In8Se4TeS3, sheet | DFT-PBE | ΔH_f -0.51 eV per atom
Co3NiSi8 [I4/mmm], neutral Ni interstitial, 24-atom cell | DFT-PBE | density of states within about 0.4 eV of the Fermi energy 0.221 states/eV per atom